DFT results

Within DFT (r2SCAN), tetragonal Ba2IF3 (P4/nmm, tetragonal) is found to have a volume of 25.1 Å³ per atom.
hexagonal Pt6Nb4Ti5B18 (P-6m2, hexagonal) was studied in DFT (r2SCAN), where its volume equals 10.4 Å³ per atom.
Within DFT (r2SCAN), tetragonal Mo2Nb7O9 (P4/mmm, tetragonal) is found to have a volume of 12.3 Å³ per atom.
rhombohedral ZnSmAsO (R-3m, rhombohedral) was studied in hybrid DFT (HSE06), where its volume equals 18.3 Å³ per atom.